DFT results

beta-Si3N4 (space group P63/m), interstitial Rh atom, charge -3, atom: Si with 4 N at 1.82 to 1.93 Å and 1 Rh at 2.38 Å, 2.4 Å from the defect by r2SCAN ΔSCF (remark: such values missed their lab check; metastable, as the same atoms form a lower defect; the frozen core may make Si's shifts 10 to 20% too large) => Si 2p XPS chemical shift relative to the defect-free host -2.39 eV, initial-state component of the silicon 2p XPS chemical shift, referenced to the defect-free host -1.80 eV, core-hole screening component of the silicon 2p XPS chemical shift vs. the defect-free crystal -0.59 eV
a-In–Ga–Zn–O with cation ratio In:Ga:Zn = 10:1:1, O atom (bonded to 3 In; 3.60 Å from the defect) at an O vacancy (charge +2; the missing O was bonded to 2 In and 1 Ga; nearest metals Ga at 2.1 Å, In at 2.4 Å, In at 2.4 Å, Zn at 2.9 Å and In at 3.5 Å) by r²SCAN (remark: such values missed their lab check; a learned potential made the glass) => nuclear quadrupole coupling constant C_Q of ¹⁷O 2.57 MHz, quadrupolar asymmetry 0.53